First-principles data

| compound | symmetry | case | theory | shortest Al-N distance (among the unstrained crystal's neighbours, at the highest stress) [Å] | longest Al-N distance (among the unstrained crystal's neighbours, at the highest stress) [Å] | shortest B-N distance (among the unstrained crystal's neighbours, at the highest stress) [Å] | longest B-N distance (among the unstrained crystal's neighbours, at the highest stress) [Å] |
|---|---|---|---|---|---|---|---|
| aluminium nitride | P6_3mc | ordered alloy with B substituting for 1 of 4 Al atoms, WZ structure, P3m1 Al3BN4 cell, charge state q = 0, B substituted on whole (0001) planes, tension ∥ [0001], other σij = 0 | r²SCAN | 1.86 | 2.25 | 1.7 | 1.79 |